Simulation summary

PbHfO3 (space group R3m), at 10 GPa | DFT-HSE06 (remark: doubtful: two programs disagree under PBEsol) | d_min(Pb–first shell): 2.444 Å | longest Pb–neighbour distance in the first coordination sphere: 2.444 Å